Computed values

Q: What does rev-vdW-DF2 give for TaH3(cyclo[CCHCHCHCH])Cp adsorbed on Si-terminated TaSi2(10-12)?
A: The shortest bond from adsorbate Ta to surface Si is 2.70 Å, the shortest bond from adsorbate Ta to surface Ta is 3.27 Å, the shortest bond from adsorbate C to surface Si is 1.86 Å, the shortest bond from adsorbate C to surface Ta is 2.51 Å, the shortest bond from adsorbate H to surface Si is 1.69 Å and the shortest bond from adsorbate H to surface Ta is 1.89 Å.

Task: estimate the rev-vdW-DF2 result for adsorbed TaF₅ on the clean (001) surface of C54-TiSi₂ (coverage 0.64 per nm², intact) (remark: the thin slab distorts; the surface is metastable, as it has a lower form; at best metastable, as a reacted form is lower in r2SCAN+rVV10).
Answer: shortest bond from adsorbate Ta to surface Si 2.63 Å